Simulation summary

We ran optB86b-vdW on chalcopyrite ZnGeAs2 (I-42d) and found that its isotropic shear modulus is 38.0 GPa, its isotropic Young's modulus is 95.1 GPa, its isotropic Poisson's ratio is 0.249, its elastic constant C11 is 97.5 GPa, its elastic constant C12 is 45.7 GPa and its elastic constant C13 is 46.4 GPa.
We ran PBE on NH4Cl phase III and found that its elastic constant C33 is 42.8 GPa, its elastic constant C44 is 9.2 GPa and its elastic constant C66 is 9.2 GPa.